Simulation summary

Compound	Space group	System	Method	Remark	Result
beta-Si3N4	-	interstitial Pt atom, net charge -2 e	r2SCAN	-	average Bader charge of 3 Si atoms 2.5 Å from the defect center 2.97 e; average Bader charge of 3 N atoms 2.7 Å from the defect center -2.28 e; average Bader charge of 6 N atoms 3.0 Å from the defect center -2.30 e; average Bader charge of 3 Si atoms 3.1 Å from the defect center 3.07 e; average Bader charge of 2 N atoms 4.3 Å from the defect center -2.29 e
4H-SiC	-	C vacancy paired with a Si-on-C antisite, 4H polytype, charge +2, on the C site with 4 Si at 1.89 Å, atom: Si with 4 Si at 2.15 to 2.20 Å, part of the defect	r2SCAN	leaves out electrons in basins with no nucleus	ground-state Bader charge of Si 1.41 e
quartz (SiO2)	P3_221	P dopant on an O site, net charge -1 e	r2SCAN	-	average Bader charge of 2 Si atoms 2.1 Å from the defect center 2.95 e; average Bader charge of 3 O atoms 3.0 Å from the defect center -1.63 e; Bader atomic charge at a single Si site (distance to defect centre: 3.0 Å) 3.23 e; average Bader charge of 4 O atoms 3.1 Å from the defect center -1.63 e; average Bader charge of 2 O atoms 3.2 Å from the defect center -1.62 e; Bader atomic charge at a single O site (distance to defect centre: 3.3 Å) -1.62 e
Si(100)-(2×1) with two H atoms per dimer, one at each end	-	surface Si atom (bonded to 3 Si, and to Ru of the adsorbate; level with the adsorbate-free surface's top heavy atom) beside the adsorbed product of the step Si-H* + Ru(EtCp)(dmpd) → Si-Ru(EtCp)* + Hdmpd (dmpd = 2,4-dimethylpentadienyl), coverage 0.85 × 10¹⁴ cm⁻²	r2SCAN on r2SCAN+rVV10 geometries	the product may have lower forms	Bader charge on Si in the ground state 0.12 e; final-state Bader charge of Si, including the core-hole charge -1.26 e
non-crystalline InGaZnO4 carrying 6.9 OH per nm² of surface	-	Si atom (in Cl5Si2; bonded to 3 Cl and Si) of reacted Si2Cl6 (split into Cl5Si2 (on O) and Cl (on Ga)), coverage 0.86 × 10¹⁴ cm⁻²	r2SCAN on r2SCAN+rVV10 geometries	one small patch, and a learned potential made the glass; the surface is metastable, as it has a lower form; other products may be lower	Bader charge on Si in the ground state 2.10 e; final-state Bader charge of Si, including the core-hole charge 1.39 e; ΔN_Bader of the adsorbate (core-hole state minus ground state, overestimates charge transfer) 0.15
bare W(110)	-	Si atom (in C3H7Si; bonded to C, and to 4 W of the surface) of reacted Si(nPr)Cl3 (split into C3H7Si (on W) and 3 × Cl (on W)), coverage 0.88 per nm²	r2SCAN on r2SCAN+rVV10 geometries	other products may be lower	Bader charge on Si in the ground state 0.45 e; final-state Bader charge of Si, including the core-hole charge -0.36 e; ΔN_Bader of the adsorbate (core-hole state minus ground state, overestimates charge transfer) 1.45
(111)-oriented CoSi2 with a bare surface ending in the atomic planes Si, Co, Si	-	surface Si atom (bonded to 3 Co and 3 Si, and to Cl of the adsorbate; level with the adsorbate-free surface's top heavy atom) beside reacted Si2Cl6 (split into Cl5Si2 (on Co) and Cl (on Co and Si)), coverage 0.91 × 10¹⁴ cm⁻²	r2SCAN on r2SCAN+rVV10 geometries	other products may be lower	Bader charge on Si in the ground state 0.98 e; final-state Bader charge of Si, including the core-hole charge 0.03 e
hydroxylated MgO(111) surface with 13.1 bridging OH groups per nm²	-	Si atom (in C3H9Si; bonded to 3 C, and to O of the surface) of the adsorbed product of the step O-H* + SiMe3(NMe2) → O-SiMe3* + HNMe2, coverage 1.09 × 10¹⁴ cm⁻²	r2SCAN on r2SCAN+rVV10 geometries	the product may have lower forms	Bader charge on Si in the ground state 2.91 e; final-state Bader charge of Si, including the core-hole charge 2.26 e; ΔN_Bader of the adsorbate (core-hole state minus ground state, overestimates charge transfer) 0.27
clean NiSi(010) slab (Miller indices referred to the Pnma cell with b shortest)	-	surface Si atom (bonded to 4 Ni and Si, and to C of the adsorbate; 0.2 Å above the adsorbate-free surface's top heavy atom; one of 2 alike) beside intact adsorbed C2H2, coverage 0.89 × 10¹⁴ cm⁻²	r2SCAN on r2SCAN+rVV10 geometries	the thin slab distorts; the surface is metastable, as it has a lower form	Bader charge on Si in the ground state 0.92 e; final-state Bader charge of Si, including the core-hole charge 0.04 e
adsorbate-free Rh(111)	-	Si atom (in SiH; bonded to H, and to 3 Rh of the surface) of reacted SiH4 (split into SiH (on Rh) and 3 × H (on Rh)), coverage 1.01 × 10¹⁴ cm⁻²	r2SCAN on r2SCAN+rVV10 geometries	other products may be lower	Bader charge on Si in the ground state 1.67 e; final-state Bader charge of Si, including the core-hole charge 0.46 e; ΔN_Bader of the adsorbate (core-hole state minus ground state, overestimates charge transfer) 1.87
Si0.5Ge0.5(100) with all dimers as OH–Si–Ge–H, alternating in orientation along the row	-	surface Si atom (bonded to O, 2 Si and Ge; 1.6 Å below the surface's top heavy atom)	r2SCAN on r2SCAN+rVV10 geometries	one random arrangement of the alloy	Bader charge on Si in the ground state 0.90 e; final-state Bader charge of Si, including the core-hole charge -0.05 e